Simulation summary

Within r2SCAN with a full core hole, an O atom (neighbours Zn at 1.93 Å (which has 4 O), Zn at 1.96 Å (4 O), Zn at 2.00 Å (4 O), In at 2.15 Å (5 O)) in amorphous oxide of In and Zn in the atomic ratio 1:5 (sample 3, generated by quenching, no defect introduced, smeared by 1 eV, energy axis anchored to the peak position measured for ZnO) (remark: not checked against measurements; a learned potential made the glass) is found to have an O K-edge XAS peak cross-section (1st of 5 peaks) of 0.83 Mb, a peak absorption cross section at the oxygen K edge (2nd peak out of 5) of 0.89 Mb, an O K-edge absorption cross section at the 3rd of 5 peaks of 1.06 Mb, a maximum cross-section of the 4th of 5 peaks in the O K-edge absorption spectrum of 0.55 Mb and a maximum cross-section of the 5th of 5 peaks in the O K-edge absorption spectrum of 0.49 Mb.
Within r2SCAN with a full core hole, an O atom (neighbours Ga at 1.86 Å (which has 4 O), In at 2.03 Å (4 O), Zn at 2.07 Å (4 O); 2.88 Å from the defect) at an O vacancy (charge +2; the missing O was bonded to 4 In; nearest metals In at 2.2 Å, In at 2.5 Å, In at 2.6 Å, In at 2.7 Å and In at 3.1 Å) in In-Ga-Zn oxide (amorphous, 3:1:1 metal atomic ratio) (broadening width 1 eV, energies corrected to reproduce the experimental peak in ZnO) (remark: not checked against measurements; a learned potential made the glass) is found to have an O K-edge XAS peak cross-section (1st of 4 peaks) of 0.27 Mb, a peak absorption cross section at the oxygen K edge (2nd peak out of 4) of 1.07 Mb, an O K-edge absorption cross section at the 3rd of 4 peaks of 0.58 Mb and a maximum cross-section of the 4th of 4 peaks in the O K-edge absorption spectrum of 0.51 Mb.
Within r2SCAN with a full core hole, an O atom (of a hydroxyl; neighbours Ga at 1.83 Å (which has 4 O), Zn at 2.01 Å (5 O); H at 1.008 Å; 1.01 Å from the defect) at interstitial H (charge +1; as a hydroxyl; nearest metals Ga at 2.3 Å, Ga at 2.4 Å, Zn at 2.5 Å, Zn at 2.6 Å and Ga at 3.1 Å) in In-Ga-Zn oxide (amorphous, 1:4:1 metal atomic ratio) (broadening width 1 eV, energies corrected to reproduce the experimental peak in ZnO) (remark: not checked against measurements; a learned potential made the glass) is found to have an O K-edge XAS peak cross-section (1st of 3 peaks) of 1.24 Mb, a peak absorption cross section at the oxygen K edge (2nd peak out of 3) of 1.24 Mb and an O K-edge absorption cross section at the 3rd of 3 peaks of 0.45 Mb.
Within r2SCAN with half a core hole, an O atom (neighbours Ga at 1.91 Å (which has 5 O), Ga at 2.02 Å (5 O), In at 2.05 Å (6 O), In at 2.23 Å (6 O)) in amorphous oxide of In and Ga in the atomic ratio 1:5 (sample 3, generated by quenching, no defect introduced, smeared by 1 eV, energy axis anchored to the peak position measured for ZnO) (remark: not checked against measurements; a learned potential made the glass) is found to have an O K-edge XAS peak cross-section (1st of 2 peaks) of 0.99 Mb and a peak absorption cross section at the oxygen K edge (2nd peak out of 2) of 1.03 Mb.
An O atom (neighbours Zn at 1.88 Å (which has 4 O), In at 2.07 Å (5 O), In at 2.09 Å (6 O)) in amorphous In-Ga-Zn oxide (In:Ga:Zn = 2:3:1) (defect-free, quenched sample 4, 1 eV broadening, energy scale calibrated to ZnO's measured peak) was studied in r2SCAN with half a core hole (remark: not checked against measurements; a learned potential made the glass), where its O K-edge XAS peak cross-section (1st of 4 peaks) equals 1.14 Mb, its peak absorption cross section at the oxygen K edge (2nd peak out of 4) equals 0.66 Mb, its O K-edge absorption cross section at the 3rd of 4 peaks equals 0.74 Mb and its maximum cross-section of the 4th of 4 peaks in the O K-edge absorption spectrum equals 0.54 Mb.
Within r2SCAN with a full core hole, an O atom (neighbours Ga at 1.83 Å (which has 4 O), Ga at 1.89 Å (4 O), In at 2.25 Å (6 O)) in amorphous In-Ga-Zn oxide (In:Ga:Zn = 1:3:6) (defect-free, quenched sample 5, 1 eV broadening, energy scale calibrated to ZnO's measured peak) (remark: not checked against measurements; a learned potential made the glass) is found to have an O K-edge XAS peak cross-section (1st of 2 peaks) of 1.19 Mb and a peak absorption cross section at the oxygen K edge (2nd peak out of 2) of 0.37 Mb.
An O atom (neighbours Ga at 1.86 Å (which has 4 O), Zn at 1.99 Å (4 O), In at 2.12 Å (6 O), Zn at 2.13 Å (4 O)) in amorphous In-Ga-Zn oxide (In:Ga:Zn = 4:2:3) (defect-free, quenched sample 6, 1 eV broadening, energy scale calibrated to ZnO's measured peak) was studied in LAK with a full core hole on r2SCAN geometries (remark: not checked against measurements; a learned potential made the glass), where its O K-edge XAS peak cross-section (1st of 3 peaks) equals 1.08 Mb, its peak absorption cross section at the oxygen K edge (2nd peak out of 3) equals 1.09 Mb and its O K-edge absorption cross section at the 3rd of 3 peaks equals 0.39 Mb.
Within r2SCAN with half a core hole, an O atom (neighbours Ga at 1.85 Å (which has 4 O), Ga at 1.94 Å (5 O), Ga at 2.01 Å (5 O)) in amorphous oxide of Ga and Zn in the atomic ratio 1:1 (sample 2, generated by quenching, no defect introduced, smeared by 1 eV, energy axis anchored to the peak position measured for ZnO) (remark: not checked against measurements; a learned potential made the glass) is found to have an O K-edge XAS peak cross-section (1st of 3 peaks) of 1.09 Mb, a peak absorption cross section at the oxygen K edge (2nd peak out of 3) of 0.99 Mb and an O K-edge absorption cross section at the 3rd of 3 peaks of 0.84 Mb.
Within LAK with a full core hole on r2SCAN geometries, an O atom (neighbours Zn at 1.96 Å (which has 4 O), Zn at 1.98 Å (4 O), In at 2.14 Å (5 O), In at 2.46 Å (5 O); 3.73 Å from the defect) at an O vacancy (charge +2; the missing O was bonded to 5 Zn; nearest metals Zn at 2.0 Å, Zn at 2.1 Å, Zn at 2.1 Å, Zn at 2.5 Å and Zn at 2.5 Å) in amorphous oxide of In and Zn in the atomic ratio 1:2 (broadening width 1 eV, energies corrected to reproduce the experimental peak in ZnO) (remark: not checked against measurements; a learned potential made the glass; includes a lasting rearrangement of the glass) is found to have an O K-edge XAS peak cross-section (1st of 2 peaks) of 0.80 Mb and a peak absorption cross section at the oxygen K edge (2nd peak out of 2) of 0.87 Mb.
An O atom (neighbours Ga at 1.81 Å (which has 4 O), Ga at 1.93 Å (5 O), Zn at 1.97 Å (4 O); 2.85 Å from the defect) at an O vacancy (charge +2; the missing O was bonded to 2 Ga and 1 Zn; nearest metals Ga at 1.6 Å, Ga at 2.4 Å, Zn at 2.8 Å, Ga at 3.4 Å and Ga at 3.6 Å) in amorphous Ga-Zn oxide (Ga:Zn = 5:1) (1 eV broadening, energy scale calibrated to ZnO's measured peak) was studied in LAK with a full core hole on r2SCAN geometries (remark: not checked against measurements; a learned potential made the glass), where its O K-edge XAS peak cross-section (1st of 2 peaks) equals 1.41 Mb and its peak absorption cross section at the oxygen K edge (2nd peak out of 2) equals 0.50 Mb.
An O atom (of a hydroxyl; neighbours Ga at 1.92 Å (which has 4 O), Zn at 2.01 Å (4 O), Zn at 2.28 Å (5 O); H at 1.025 Å; 1.02 Å from the defect) at interstitial H (charge +1; as a hydroxyl; nearest metals Ga at 2.2 Å, Ga at 2.4 Å, Zn at 2.5 Å, Zn at 2.7 Å and Zn at 2.9 Å) in amorphous oxide of Ga and Zn in the atomic ratio 1:2 (broadening width 1 eV, energies corrected to reproduce the experimental peak in ZnO) was studied in r2SCAN with half a core hole (remark: not checked against measurements; a learned potential made the glass), where its O K-edge XAS peak cross-section (1st of 2 peaks) equals 1.14 Mb and its peak absorption cross section at the oxygen K edge (2nd peak out of 2) equals 1.38 Mb.
Within LAK with a full core hole on r2SCAN geometries, an O atom (neighbours Ga at 1.81 Å (which has 4 O), Zn at 1.87 Å (3 O), In at 2.08 Å (5 O); 2.71 Å from the defect) at an O vacancy (charge 0; the missing O was bonded to 1 In, 1 Ga and 1 Zn; nearest metals Ga at 1.7 Å, In at 1.8 Å, Zn at 1.9 Å, Ga at 3.7 Å and In at 4.0 Å) in amorphous In-Ga-Zn oxide (In:Ga:Zn = 1:2:1) (1 eV broadening, energy scale calibrated to ZnO's measured peak) (remark: not checked against measurements; a learned potential made the glass) is found to have an O K-edge XAS peak cross-section (1st of 4 peaks) of 0.83 Mb, a peak absorption cross section at the oxygen K edge (2nd peak out of 4) of 0.77 Mb, an O K-edge absorption cross section at the 3rd of 4 peaks of 0.79 Mb and a maximum cross-section of the 4th of 4 peaks in the O K-edge absorption spectrum of 0.43 Mb.
An O atom (of a hydroxyl; neighbours Ga at 1.98 Å (which has 5 O), In at 2.16 Å (6 O), In at 2.51 Å (7 O); H at 1.002 Å; 1.0 Å from the defect) at interstitial H (charge +1; as a hydroxyl; nearest metals Ga at 2.3 Å, Ga at 2.4 Å, In at 2.5 Å, Ga at 3.0 Å and In at 3.0 Å) in amorphous oxide of In and Ga in the atomic ratio 1:2 (broadening width 1 eV, energies corrected to reproduce the experimental peak in ZnO) was studied in r2SCAN with a full core hole (remark: not checked against measurements; a learned potential made the glass), where its absorption cross-section at the only O K-edge peak equals 1.28 Mb.
An O atom (neighbours In at 2.07 Å (which has 5 O), In at 2.08 Å (6 O), In at 2.08 Å (5 O)) in amorphous oxide of In and Zn in the atomic ratio 2:1 (sample 5, generated by quenching, no defect introduced, smeared by 1 eV, energy axis anchored to the peak position measured for ZnO) was studied in r2SCAN with a full core hole (remark: not checked against measurements; a learned potential made the glass), where its O K-edge XAS peak cross-section (1st of 4 peaks) equals 0.97 Mb, its peak absorption cross section at the oxygen K edge (2nd peak out of 4) equals 0.71 Mb, its O K-edge absorption cross section at the 3rd of 4 peaks equals 0.68 Mb and its maximum cross-section of the 4th of 4 peaks in the O K-edge absorption spectrum equals 0.37 Mb.
An O atom (neighbours Ga at 1.81 Å (which has 4 O), Zn at 2.03 Å (4 O), In at 2.07 Å (5 O)) in amorphous In-Ga-Zn oxide (In:Ga:Zn = 2:1:3) (defect-free, quenched sample 7, 1 eV broadening, energy scale calibrated to ZnO's measured peak) was studied in r2SCAN with a full core hole (remark: not checked against measurements; a learned potential made the glass), where its O K-edge XAS peak cross-section (1st of 3 peaks) equals 0.66 Mb, its peak absorption cross section at the oxygen K edge (2nd peak out of 3) equals 1.02 Mb and its O K-edge absorption cross section at the 3rd of 3 peaks equals 0.74 Mb.
An O atom (of a hydroxyl; neighbours In at 2.11 Å (which has 6 O), In at 2.20 Å (6 O), In at 2.33 Å (6 O); H at 0.974 Å; 0.97 Å from the defect) at interstitial H (charge +1; as a hydroxyl; nearest metals In at 2.5 Å, In at 2.6 Å, In at 2.6 Å, In at 3.0 Å and In at 3.4 Å) in amorphous In2O3 (1 eV broadening, energy scale calibrated to ZnO's measured peak) was studied in r2SCAN with a full core hole (remark: not checked against measurements; a learned potential made the glass), where its O K-edge XAS peak cross-section (1st of 2 peaks) equals 2.07 Mb and its peak absorption cross section at the oxygen K edge (2nd peak out of 2) equals 0.82 Mb.
An O atom (of a hydroxyl; neighbours Ga at 1.92 Å (which has 4 O), Ga at 1.98 Å (4 O); H at 0.977 Å; 0.98 Å from the defect) at interstitial H (charge +1; as a hydroxyl; nearest metals Ga at 2.4 Å, Ga at 2.5 Å, Ga at 2.5 Å, Ga at 2.6 Å and In at 3.2 Å) in amorphous In-Ga oxide (In:Ga = 1:1) (1 eV broadening, energy scale calibrated to ZnO's measured peak) was studied in r2SCAN with half a core hole (remark: not checked against measurements; a learned potential made the glass), where its absorption cross-section at the only O K-edge peak equals 1.79 Mb.
Within r2SCAN with half a core hole, an O atom (of a hydroxyl; neighbours Ga at 1.93 Å (which has 4 O), Zn at 2.00 Å (4 O), Ga at 2.29 Å (5 O); H at 0.968 Å; 0.97 Å from the defect) at interstitial H (charge +1; as a hydroxyl; nearest metals Ga at 2.5 Å, Zn at 2.5 Å, Ga at 2.7 Å, Ga at 3.4 Å and In at 3.4 Å) in InGaZnO4 (amorphous, quench rate = 270 K/ps) (broadening width 1 eV, energies corrected to reproduce the experimental peak in ZnO) (remark: not checked against measurements; a learned potential made the glass) is found to have an O K-edge XAS peak cross-section (1st of 3 peaks) of 1.51 Mb, a peak absorption cross section at the oxygen K edge (2nd peak out of 3) of 0.94 Mb and an O K-edge absorption cross section at the 3rd of 3 peaks of 0.49 Mb.
Within r2SCAN with half a core hole, an O atom (of a hydroxyl; neighbours In at 2.17 Å (which has 6 O), In at 2.25 Å (6 O), In at 2.25 Å (5 O); H at 0.987 Å; 0.99 Å from the defect) at interstitial H (charge +1; as a hydroxyl; nearest metals In at 2.6 Å, In at 2.7 Å, In at 2.7 Å, In at 2.8 Å and In at 2.8 Å) in amorphous oxide of In and Zn in the atomic ratio 5:1 (broadening width 1 eV, energies corrected to reproduce the experimental peak in ZnO) (remark: not checked against measurements; a learned potential made the glass) is found to have an O K-edge XAS peak cross-section (1st of 2 peaks) of 0.78 Mb and a peak absorption cross section at the oxygen K edge (2nd peak out of 2) of 1.46 Mb.
An O atom (neighbours Zn at 1.77 Å (which has 2 O), Zn at 1.91 Å (4 O), Zn at 1.92 Å (4 O); 3.07 Å from the defect) at an O vacancy (charge +2; the missing O was bonded to 1 Ga and 2 Zn; nearest metals Ga at 1.8 Å, Zn at 2.1 Å, Zn at 2.5 Å, Zn at 3.2 Å and Zn at 3.6 Å) in amorphous oxide of Ga and Zn in the atomic ratio 1:5 (broadening width 1 eV, energies corrected to reproduce the experimental peak in ZnO) was studied in LAK with a full core hole on r2SCAN geometries (remark: not checked against measurements; a learned potential made the glass), where its O K-edge XAS peak cross-section (1st of 3 peaks) equals 0.78 Mb, its peak absorption cross section at the oxygen K edge (2nd peak out of 3) equals 0.78 Mb and its O K-edge absorption cross section at the 3rd of 3 peaks equals 0.51 Mb.
Within LAK with a full core hole on r2SCAN geometries, an O atom (neighbours Ga at 1.84 Å (which has 4 O), Ga at 1.88 Å (4 O), Ga at 1.98 Å (5 O), In at 2.53 Å (6 O); 2.4 Å from the defect) at an O vacancy (charge +2; the missing O was bonded to 1 In, 2 Ga and 1 Zn; nearest metals In at 2.1 Å, Zn at 2.3 Å, Ga at 2.4 Å, Ga at 2.4 Å and In at 2.8 Å) in amorphous In-Ga-Zn oxide (In:Ga:Zn = 1:3:2) (1 eV broadening, energy scale calibrated to ZnO's measured peak) (remark: not checked against measurements; a learned potential made the glass) is found to have an O K-edge XAS peak cross-section (1st of 3 peaks) of 1.32 Mb, a peak absorption cross section at the oxygen K edge (2nd peak out of 3) of 0.98 Mb and an O K-edge absorption cross section at the 3rd of 3 peaks of 0.63 Mb.
Within r2SCAN with half a core hole, an O atom (neighbours Zn at 1.97 Å (which has 4 O), In at 2.10 Å (6 O), In at 2.11 Å (6 O), In at 2.39 Å (6 O)) in In-Ga-Zn oxide (amorphous, 4:1:1 metal atomic ratio) (quenched sample #7, defects: none, rearranged to lower energy, broadening: 1 eV, energy calibration: measured ZnO peak) (remark: not checked against measurements; a learned potential made the glass) is found to have an O K-edge XAS peak cross-section (1st of 2 peaks) of 1.19 Mb and a peak absorption cross section at the oxygen K edge (2nd peak out of 2) of 0.80 Mb.